First-principles data

Within HSE, CuPtO<sub>2</sub> (space group No. 53) (temperature: 300) (remark: without scattering by spins) is found to have a lattice thermal conductivity along the most conductive direction at 300 K from the Boltzmann transport equation with HSE06 of 72.02 W/mK, a κ<sub>L</sub>,avg (300 K, isotopically pure, BTE, HSE06) of 68.49 W/mK, a lattice thermal conductivity κ<sub>a</sub> at 300 K (Boltzmann transport, HSE06 hybrid functional) of 72.02 W/mK, a lattice thermal conductivity along the b axis at 300 K from the Boltzmann transport equation with HSE06 of 56.61 W/mK and a c-axis κ<sub>l</sub> at T = 300 K obtained by solving the BTE at the HSE06 level of 71.52 W/mK.

Sr4Si4C3 (space group P21) (temperature: 300) was studied in HSE, where its lattice thermal conductivity along the most conductive direction at 300 K from the Boltzmann transport equation with HSE06 equals 1.05 W/mK, its κ<sub>L</sub>,avg (300 K, isotopically pure, BTE, HSE06) equals 0.74 W/mK, its 4ph share of the total scattering rate of heat-carrying phonons at 300 K (HSE06 phonon BTE) equals 15.6 %, its Λ at κ<sub>cum</sub>/κ<sub>L</sub> = 0.5 (HSE06 phonon BTE, 300 K) equals 9.7 nm, its lattice thermal conductivity κ<sub>a</sub> at 300 K (Boltzmann transport, HSE06 hybrid functional) equals 1.05 W/mK and its lattice thermal conductivity along the b axis at 300 K from the Boltzmann transport equation with HSE06 equals 0.58 W/mK.